Computed values

crystal & case & method & remark & result \\
\hline
adsorbed H atom on the bare (110) surface of niobium & 0.81 adsorbates per nm² & r²SCAN+rVV10 & - & net charge of the adsorbed species by Bader partitioning -0.61 e; change in surface work function due to the adsorbate -0.02 eV; modulus of the adsorbate's Hirshfeld-projected spin magnetic moment 0.00 Bohr magnetons \\
Al(CH$_3$)$_3$ on Cl-precovered Rh(111) (6.0 Cl/nm²) & 1.01 nm² surface supercell & rev-vdW-DF2 & the layer rearranges into a higher form than its reference, and a lower one may exist & net charge of the adsorbed species by Bader analysis 0.85 e; ΔΦ (after minus before adsorption) -0.18 eV; maximum harmonic vibrational wavenumber of the adsorbate 3053 1/cm \\
BF$_3$ adsorbed on the bare (0001) facet of Ru & non-dissociative adsorption, θ = 0.99 nm⁻² & r²SCAN+rVV10 & - & net charge of the adsorbed species by Bader partitioning -0.44 e; change in surface work function due to the adsorbate 0.06 eV \\
Al(N(CH3)3) adsorbed on W(110) & - & rev-vdW-DF2 & - & net charge of the adsorbed species by Bader analysis 1.07 e; change in work function due to adsorption of one adsorbate per 1.14 nm² -1.87 eV; maximum harmonic vibrational wavenumber of the adsorbate 3039 1/cm \\
Al(iBu)3 adsorbed on hydroxylated α-Al2O3(0001), with 15.3 bridging OH per nm² & non-dissociative adsorption, θ = 0.73 nm⁻² & r²SCAN+rVV10 & - & net charge of the adsorbed species by Bader partitioning 0.05 e; adsorbate-induced shift of the vacuum level 0.78 eV \\
SiCl$_4$ on TiN(111) with the next N layer replaced by a full layer of O & non-dissociative adsorption, θ = 1.08 nm⁻² & r²SCAN+rVV10 & an idealized termination & net charge of the adsorbed species by Bader partitioning 0.02 e; change in surface work function due to the adsorbate -0.05 eV \\
H$_2$S on pristine freestanding graphene & non-dissociative adsorption, θ = 0.77 nm⁻² & r²SCAN+rVV10 & - & net charge of the adsorbed species by Bader partitioning 0.00 e; change in surface work function due to the adsorbate -0.08 eV \\
CCHCHCHCHC* on Mo(110) & - & rev-vdW-DF2 & - & net charge of the adsorbed species by Bader analysis -2.21 e; change in work function due to adsorption of one adsorbate per 1.12 nm² -0.40 eV; maximum harmonic vibrational wavenumber of the adsorbate 3060 1/cm \\
SiH(NMe2)3 adsorbed on bare bixbyite Y2O3(111) & coverage 0.52 per nm², intact & r²SCAN+rVV10 & at best metastable, as a reacted form is lower in r2SCAN+rVV10 & net charge of the adsorbed species by Bader partitioning -0.04 e; adsorbate-induced shift of the vacuum level -0.72 eV \\
atomic I adsorbed on α-cristobalite SiO2(101) with 4.9 single silanols per nm² & 0.61 adsorbates per nm² & r²SCAN+rVV10 & - & net charge of the adsorbed species by Bader partitioning -0.01 e; adsorbate-induced shift of the vacuum level -0.03 eV; modulus of the adsorbate's Hirshfeld-projected spin magnetic moment 0.86 Bohr magnetons \\
BF$_3$/m-HfO$_2$(-111) adsorption system, fluorinated surface with 18.3 fluorine atoms/nm² & non-dissociative adsorption, θ = 0.76 nm⁻² & r²SCAN+rVV10 & the surface is metastable, as it has a lower form; a bond of the surface opens & net charge of the adsorbed species by Bader partitioning 0.02 e; adsorbate-induced shift of the vacuum level 0.47 eV \\
Co(cyclo[CCHCHCHCH])(CO)2 adsorbed on Si-terminated CoSi2(111) precovered with 1.3 Co(Cp) per nm² & 1.49 nm² cell & rev-vdW-DF2 & - & net charge of the adsorbed species by Bader analysis -1.45 e; ΔΦ (after minus before adsorption) -0.03 eV; maximum harmonic vibrational wavenumber of the adsorbate 3146 1/cm \\
atomic H adsorbed on Al/Ni-terminated NiAl(110) precovered with 3.7 (Cp) per nm² & 1.64 nm² cell & rev-vdW-DF2 & - & net charge of the adsorbed species by Bader analysis -0.44 e; ΔΦ (after minus before adsorption) -0.02 eV; maximum harmonic vibrational wavenumber of the adsorbate 1098 1/cm \\
MgCp2 adsorbed on bare rutile SnO2(110) & coverage 0.78 per nm², intact & r²SCAN+rVV10 & partly dissociated, with a bond stretched by over 18% & net charge of the adsorbed species by Bader partitioning 0.77 e; adsorbate-induced shift of the vacuum level -1.67 eV \\
Al(N(CH3)2)Cl adsorbed on Al-terminated γ-TiAl(110) & - & rev-vdW-DF2 & - & net charge of the adsorbed species by Bader analysis -0.67 e; change in work function due to adsorption of one adsorbate per 1.37 nm² -0.05 eV; maximum harmonic vibrational wavenumber of the adsorbate 2987 1/cm \\
AlCl3 adsorbed on Si(100)-(2×1), with one H on each dimer atom & coverage 0.85 per nm², intact & r²SCAN+rVV10 & - & net charge of the adsorbed species by Bader partitioning -0.02 e; adsorbate-induced shift of the vacuum level 0.66 eV \\